First-principles data

compound	case	method	remark	result
amorphous In-Ga-Zn oxide (In:Ga:Zn = 3:1:1)	In atom (neighbours O at 2.05, 2.09, 2.23, 2.23, 2.27 and 2.47 Å; nearest metal Ga at 3.23 Å), defect-free, quenched sample 4	HSE06 ΔSCF on r²SCAN geometries	not checked against measurements; a learned potential made the glass	In 3d binding energy relative to the average for indium in the defect-free film -0.09 eV
amorphous In-Ga oxide (In:Ga = 1:1)	In atom (neighbours O at 2.01, 2.11, 2.14, 2.16, 2.29 and 2.45 Å; nearest metal Ga at 3.10 Å; 2.45 Å from the defect) at an O vacancy (charge +2; the missing O was bonded to 1 In and 2 Ga; nearest metals Ga at 1.9 Å, In at 2.5 Å, Ga at 2.7 Å, In at 3.4 Å and Ga at 3.5 Å)	LAK ΔSCF on r²SCAN geometries	not checked against measurements; a learned potential made the glass; includes a lasting rearrangement of the glass; without the cell's charged background, about 0.2 eV higher per unit of positive charge	In 3d binding energy relative to the average for indium in the defect-free film 0.15 eV
amorphous InGaO_x (In/Ga = 1/5)	In atom (neighbours O at 2.05, 2.10, 2.11, 2.16, 2.25 and 2.36 Å; nearest metal Ga at 3.00 Å), pristine structure from quench run 1	HSE06 ΔSCF on r²SCAN geometries	not checked against measurements; a learned potential made the glass	In 3d binding energy relative to the average for indium in the defect-free film -0.39 eV
InGaZnO4 in a low-density amorphous state at 5.53 g/cm³	In atom (neighbours O at 2.13, 2.17, 2.17, 2.21 and 2.35 Å; nearest metal Zn at 3.06 Å; 2.86 Å from the defect) at interstitial H (charge +1; as a hydroxyl; nearest metals In at 2.6 Å, In at 2.6 Å, In at 2.7 Å, Ga at 2.8 Å and Ga at 2.8 Å)	HSE06 ΔSCF on r²SCAN geometries	not checked against measurements; a learned potential made the glass; includes a lasting rearrangement of the glass; without the cell's charged background, about 0.2 eV higher per unit of positive charge	In 3d binding energy relative to the average for indium in the defect-free film 0.73 eV
amorphous InGaZnO_x (In/Ga/Zn molar ratio 1/2/1)	In atom (neighbours O at 2.19, 2.19, 2.22, 2.25 and 2.31 Å; H at 1.75 Å; nearest metal Zn at 2.94 Å; 1.75 Å from the defect) at interstitial H (charge -1; as H on metal; nearest metals In at 1.8 Å, Ga at 2.2 Å, Ga at 2.7 Å, Zn at 3.1 Å and In at 3.1 Å)	LAK ΔSCF on r²SCAN geometries	not checked against measurements; a learned potential made the glass; usually not the lowest form at this charge; without the cell's charged background, about 0.2 eV higher per unit of positive charge	In 3d binding energy relative to the average for indium in the defect-free film -0.18 eV
amorphous InGaZnO_x (In/Ga/Zn molar ratio 3/1/2)	In atom (with a share of the trapped electrons; neighbours O at 2.22, 2.25, 2.28 and 2.35 Å; nearest metal In at 3.03 Å; 1.52 Å from the defect) at an O vacancy (charge 0; the missing O was bonded to 2 In and 1 Ga; nearest metals In at 1.5 Å, In at 1.6 Å, Ga at 2.9 Å, Ga at 3.1 Å and In at 3.4 Å)	LAK ΔSCF on r²SCAN geometries	not checked against measurements; a learned potential made the glass; it may ionize in a larger cell; includes a lasting rearrangement of the glass	In 3d binding energy relative to the average for indium in the defect-free film -0.38 eV
c-indium(III) oxide	oxygen–gallium complex (O_i–Ga_In), charge +2, on the In site with 6 O at 2.13 to 2.23 Å, atom: In with 6 O at 2.10 to 2.59 Å, 3.5 Å from the defect	r²SCAN ΔSCF	such values missed their lab check, which had only other elements	In 3d binding energy shift with respect to the corresponding site in the pristine bulk 0.95 eV; In 3d XPS chemical shift vs. the mean of all indium sites in the defect-free crystal 0.97 eV; initial-state component of the indium 3d XPS chemical shift, referenced to the same crystallographic site in the defect-free host 0.98 eV; final-state term of the In 3d CLS (referenced to the equivalent site in the defect-free bulk) -0.03 eV
amorphous InGaZnO_x (In/Ga/Zn molar ratio 1/1/4)	In atom (with a share of the trapped electrons; neighbours O at 2.10, 2.12, 2.13, 2.28 and 2.44 Å; nearest metal In at 3.20 Å; 2.17 Å from the defect) at an O vacancy (charge 0; the missing O was bonded to 2 In and 2 Zn; nearest metals In at 1.8 Å, In at 2.2 Å, Zn at 2.4 Å, Zn at 3.0 Å and Zn at 3.4 Å)	LAK ΔSCF on r²SCAN geometries	not checked against measurements; a learned potential made the glass; it may ionize in a larger cell	In 3d binding energy relative to the average for indium in the defect-free film -0.41 eV
amorphous In-Ga-Zn oxide (In:Ga:Zn = 2:1:2)	In atom (neighbours O at 2.10, 2.13, 2.13, 2.14 and 2.15 Å; nearest metal Zn at 2.97 Å), defect-free, quenched sample 3	LAK ΔSCF on r²SCAN geometries	not checked against measurements; a learned potential made the glass	In 3d binding energy relative to the average for indium in the defect-free film -0.25 eV
amorphous InGaZnO_x (In/Ga/Zn molar ratio 4/2/3)	In atom (neighbours O at 2.01, 2.03, 2.11 and 2.11 Å; nearest metal Zn at 3.20 Å; 2.57 Å from the defect) at an O vacancy (charge +2; the missing O was bonded to 2 In and 1 Zn; nearest metals Zn at 2.0 Å, In at 2.4 Å, In at 2.6 Å, In at 3.1 Å and Zn at 3.1 Å)	LAK ΔSCF on r²SCAN geometries	not checked against measurements; a learned potential made the glass; without the cell's charged background, about 0.2 eV higher per unit of positive charge	In 3d binding energy relative to the average for indium in the defect-free film 0.61 eV
a-HfO2 on a-InGa3Zn2O8	In atom (bonded to 6 O at 2.13 to 2.19 Å; 5.0 Å into the amorphous InGa3Zn2O8 from the interface) in a stack	HSE06 ΔSCF	atoms' shifts narrowly missed their lab check; one small model of the interface	In 3d core-electron binding energy shift (ΔCEBE), with the a-InGa3Zn2O8 interior average set to zero -0.02 eV
amorphous In-Ga-Zn oxide (In:Ga:Zn = 2:1:1)	In atom (with a share of the trapped electrons; neighbours O at 2.08, 2.09 and 2.17 Å; nearest metal Zn at 2.86 Å; 1.47 Å from the defect) at an O vacancy (charge 0; the missing O was bonded to 1 In, 1 Ga and 2 Zn; nearest metals In at 1.5 Å, Ga at 1.8 Å, Zn at 1.8 Å, Zn at 2.8 Å and Ga at 3.7 Å)	LAK ΔSCF on r²SCAN geometries	not checked against measurements; a learned potential made the glass	In 3d binding energy relative to the average for indium in the defect-free film -0.33 eV
In-terminated InP(001)/HfO2 heterostructure	In atom (bonded to 4 O at 2.11 to 2.36 Å and 1 P at 2.61 Å; 0.1 Å into the amorphous HfO2 from the interface) in a stack	PBEsol ΔSCF on HSE06 geometries	atoms' shifts narrowly missed their lab check; one small model of the interface; includes this model's interface dipole	In 3d chemical shift from the average binding energy in the bulk-like region of the InP -0.15 eV; initial-state In 3d binding-energy shift with respect to the average line position in the InP interior -0.63 eV; In 3d final-state shift vs. the mean BE inside the InP layer 0.48 eV
amorphous In-Zn oxide (In:Zn = 1:1)	In atom (neighbours O at 2.11, 2.16, 2.26, 2.30 and 2.38 Å; H at 1.86 Å; nearest metal Zn at 3.18 Å; 1.86 Å from the defect) at an O vacancy holding one H (charge +1; as H on metal; the missing O was bonded to 4 In; nearest metals In at 2.1 Å, In at 2.2 Å, In at 2.8 Å, Zn at 3.2 Å and In at 3.2 Å)	r²SCAN ΔSCF	not checked against measurements; a learned potential made the glass; includes a lasting rearrangement of the glass; without the cell's charged background, about 0.2 eV higher per unit of positive charge	In 3d binding energy relative to the average for indium in the defect-free film -0.10 eV
amorphous InGaZnO_x (In/Ga/Zn molar ratio 2/2/1)	In atom (neighbours O at 2.12, 2.16, 2.21, 2.41, 2.50 and 2.55 Å; H at 1.92 Å; nearest metal Ga at 2.97 Å; 1.92 Å from the defect) at interstitial H (charge -1; as H on metal; nearest metals In at 1.9 Å, In at 2.0 Å, Ga at 2.8 Å, Ga at 3.0 Å and In at 3.3 Å)	HSE06 ΔSCF on r²SCAN geometries	not checked against measurements; a learned potential made the glass; usually not the lowest form at this charge; without the cell's charged background, about 0.2 eV higher per unit of positive charge	In 3d binding energy relative to the average for indium in the defect-free film -0.01 eV
amorphous In-Ga-Zn oxide (In:Ga:Zn = 4:1:1)	In atom (neighbours O at 2.12, 2.15, 2.15 and 2.26 Å; H at 1.79 Å; nearest metal Ga at 3.08 Å; 1.79 Å from the defect) at an O vacancy holding one H (charge +1; as H on metal; the missing O was bonded to 4 In; nearest metals In at 2.0 Å, In at 2.3 Å, In at 2.6 Å, In at 2.6 Å and In at 3.5 Å)	LAK ΔSCF on r²SCAN geometries	not checked against measurements; a learned potential made the glass; without the cell's charged background, about 0.2 eV higher per unit of positive charge	In 3d binding energy relative to the average for indium in the defect-free film 0.09 eV